[MACE-MPA-0 (machine-learned potential)] PtKO6I (P312, #149): cell volume per atom = 16.2 A^3/atom
[OFR2] barium hafnium oxide Ba2Hf3O8 (C2/m, #12): cell volume per atom = 16.0 A^3/atom
[HSE12] stannite HgCu2SiTe4, (100) surface plane, t_film = 12.2 Å: ionization potential (IP) = 5.11 eV
[PBEsol] gold nickel antimonide AuNiSb (F-43m, #216): near-Fermi-level density of states (DOS, window half-width ≈ 0.2 eV) = 0.536 states/eV per atom, average Fermi velocity = 7.380 10⁵ m/s, shear modulus (VRH average) = 21.48 GPa, Young's modulus (Voigt–Reuss–Hill average) = 61.01 GPa, stiffness matrix element C11 = 160.9 GPa, stiffness matrix element C12 = 111.2 GPa
[HSE06] Al2Ga4PAs5 (R3, #146), neutral Ga on the P site, 48-atom simulation cell: computed maximum gap around the Fermi energy = 0.839 eV, computed E_gap (HOMO-LUMO) = 0.250 eV, largest on-site spin moment = 0.289 Bohr magnetons
[BEEF-vdW] cesium cobalt sulfide CsCoS2 (Immm, #71), S-site Sb (site 1 of 2), on 1 of 16 sublattice sites: near-Fermi-level density of states (DOS, window half-width ≈ 0.4 eV) = 0.880 states/eV per atom, spin polarization around the Fermi energy = -9.80 %, total spin moment per cell = 17.69 Bohr magnetons, largest on-site spin moment = 1.888 Bohr magnetons
[WC] ordered YTe0.5Se0.5 (P4mm, #99), (110) surface plane, t_film = 14.5 Å: work function φ = 2.80 eV
[HSE06] Ta4Nb3C7 (R-3m), Ge substituting for C (site 2 of 4), 14.3% Ge: near-Fermi-level density of states (DOS, window half-width ≈ 0.4 eV) = 0.339 states/eV per atom